Within HSE06, a (001)-oriented surface of monoclinic LaSeO3F (P21/m, #11) (6.7 Å thin film) is found to have an ionization energy of 6.7 eV. As measured, SnO2 (P42/mnm) has an ionisation energy of 7.9 eV (valence band maximum relative to vacuum). Within HISS, a (001)-oriented surface of orthorhombic tin dioxide (Pnma, #62) (11.3 Å thin film) is found to have an ionization energy of 10.1 eV. Within r²SCAN, a (010)-oriented surface of monoclinic MgZn2Se2Te (Cm, #8) (6.2 Å thin film) is found to have an ionization energy of 5.9 eV. Within r2SCAN+SOC, a (001)-oriented surface of monoclinic TiSnS4 (P21/c, #14) (9.1 Å thin film) is found to have an ionization energy of 5.5 eV. Within HSE06, a (100)-oriented surface of tetragonal Ra2TeF2 (I4/mmm, #139) (4.4 Å thin film) is found to have an ionization energy of 3.8 eV. The (100) surface of Ag2Al2SSe3 (C2) (16.3 Å film) was studied in TASK, where its ionization energy equals 6.6 eV. Within HSE06, a (100)-oriented surface of orthorhombic tritin tetroxide (Pbam, #55) (10.9 Å thin film) is found to have an ionization energy of 5.7 eV. Within rVV10, an atomically thin sheet of triclinic ZrSe2Br2 (P-1, #2) (2-layer stack) is found to have an ionization energy of 5.9 eV. A (100)-oriented surface of orthorhombic Si2GeSn (Ama2, #40) (H-terminated 6.0 Å slab) was studied in rev-vdW-DF2, where its ionization energy equals 4.9 eV. Within PBEsol, the (100) surface of Ag3PTe4 (Pmn21) (17.3 Å film) is found to have an ionization energy of 4.6 eV. The (100) surface of Ra2MgF6 (I4/mmm) (8.2 Å film) was studied in PBEsol, where its ionization energy equals 7.1 eV. An atomically thin sheet of monoclinic RhTeCl (C2/m, #12) (1-layer slab) was studied in LDA, where its ionization energy equals 5.6 eV. Within v2-sregTM, a (001)-oriented surface of scheelite-type barium molybdate (6.3 Å thin film) is found to have an ionization energy of 6.9 eV. A (100)-oriented surface of orthorhombic In2GaAs3 (Cmc21, #36) (8.2 Å thin film) was studied in rev-vdW-DF2, where its ionization energy equals 5.0 eV. Within PBEsol, a (010)-oriented surface of monoclinic CaScAuTe3 (P21/m, #11) (10.3 Å thin film) is found to have an ionization energy of 4.5 eV. Within HISS, a neutral Ge-on-Pt antisite defect in a sheet of Ge2PtS2Te2 (cell size N_atoms = 35) is found to have an ionization energy of 6.5 eV.